- Hf3CeO8 in P1, no. 1: r²SCAN elastic constant (C45) -6.5 GPa, elastic constant (C46) -5.5 GPa, elastic constant (C56) -5.8 GPa
- K2AlF5·H2O in Cmcm, no. 63: r²SCAN elastic constant (C44) 29.4 GPa, elastic constant (C55) 5.1 GPa, elastic constant (C66) 5.1 GPa
- VW2B2 in P4/mbm: r²SCAN elastic constant (C11) 642 GPa, elastic constant (C12) 159 GPa, elastic constant (C13) 197 GPa, elastic constant (C33) 614 GPa, elastic constant (C44) 250 GPa, elastic constant (C66) 198 GPa
- AgCuCoLa2 in P2_1/m, no. 11: r²SCAN elastic constant (C46) 3.7 GPa